DFT results

With r2SCAN+rVV10//rev-vdW-DF2, we obtain for the reaction CH3CH2CH2CH3* → CH3CH2CH2CH2* + H* on W(110) (remark: the same calculation in rev-vdW-DF2 missed its lab check) an Ea from the adsorbed reactant of 0.64 eV and an Ea,app (from the gas-phase reactant) of 0.04 eV. With optB88-vdW//rev-vdW-DF2, we obtain for the surface reaction CH3CH(CH3)NCHCH3_ads → CH3CH(CH3)NCCH3_ads + H_ads on NiAl(110), Al/Ni termination (remark: the same calculation in rev-vdW-DF2 missed its lab check) an Ea from the adsorbed reactant of 0.72 eV and an Ea,app (from the gas-phase reactant) of -0.38 eV.